Computed values

Q: What does r²SCAN give for F on O's site in amorphous InGaZnO4 (at an O site originally bonded to Zn at 1.91 Å, In at 2.16 Å, In at 2.16 Å, In at 2.29 Å) (remark: a learned potential made the glass; not checked against measurements; one site in one model)?
A: The reaction energy of filling the O vacancy (negative if favourable) (from ½F2, charge 0 when empty and +1 when filled, Fermi level at the conduction band minimum) is -4.81 eV and the reaction energy of filling the O vacancy (negative if favourable) (from ½F2, charge +2 when empty and +1 when filled, Fermi level at the conduction band minimum) is -5.32 eV.

Q: What does r²SCAN give for an O atom (bonded to 1 In, 1 Ga and 1 Zn at 1.89 to 2.08 Å) in amorphous InGaZnO_x (In/Ga/Zn molar ratio 2/3/1) (quenched sample no. 1, free of defects) (remark: such values missed their lab check; a learned potential made the glass)?
A: The quadrupole coupling C_Q of ¹⁷O is 5.26 MHz and the field-gradient asymmetry η is 0.61.

Q: What does CCSD(T)//PBE0-D3(BJ) give for the gas-phase reaction TeMe(OMe) → TeMe + OMe (remark: not checked against measurements; spin-orbit coupling is treated only roughly)?
A: The bond dissociation enthalpy at 298 K is 213.2 kJ/mol.

Q: What does HSE06 on r2SCAN+rVV10 geometries give for a freestanding (011)-oriented HfO₂ thin film 3 cation layers thick, cut from the ferroelectric orthorhombic Pca2_1 phase (c as the polar axis, unpassivated, surface polarity assigned as cleaved) (remark: not checked against measurements; the film left that phase as it relaxed, and what it became depends on the search)?
A: The excess energy per surface area (mean of both faces, relative to the crystal) is 1.404 J/m², the energy relative to the bulk monoclinic (P21/c) phase is 1157.5 meV per cation and the vacuum level at the polarization's positive face minus that at its negative face is -1.57 eV.

Task: estimate the rev-vdW-DF2//r2SCAN+rVV10 result for the reaction O-H* + O-Si(SiCl3)Cl2* → (O)2Si(SiCl3)Cl* + HCl (later ligand exchange; following O-H* + Si2Cl6 → O-Si(SiCl3)Cl2* + HCl; the grafted Si is bonded to one O of the surface; SiCl3 = trichlorosilyl) on Si(100)-(2×1), with one OH and one H on each dimer, and every OH on the same side of the row (1.18 nm² cell) (remark: r2SCAN+rVV10 missed its lab check on barriers; may be largely strain).
Answer: activation barrier 1.08 eV and reverse barrier (from the adsorbed products) 0.29 eV

Task: estimate the r2SCAN+rVV10 result for the reaction H* + H* → H2(g) (recombinative desorption) at the two atoms of one dimer (Ge-H and Ge-H) on H-terminated Ge(001)-(2×1) under −3.0% biaxial strain (A = 2.41 nm² per surface cell) (remark: this method missed its lab check on barriers).
Answer: activation barrier 2.21 eV and reverse barrier (from the adsorbed products) 0.88 eV

Task: estimate the r2SCAN on r2SCAN+rVV10 geometries result for reacted trisilylamine (split into H4NSi3 (on Ir and O) and 5 × H (on Ir)) on p(2×2)-O/Ir(111) (0.25 ML, fcc hollow) (surface coverage 0.98 nm⁻²) (remark: other products may be lower).
Answer: work function with the adsorbate 5.16 eV

Q: What does RPBE//rev-vdW-DF2 give for the reaction CCCCC* → CCC* + C2* on Al/Ni-terminated NiAl(110) (remark: not checked against measurements)?
A: The reaction energy (each species adsorbed separately) is 0.36 eV.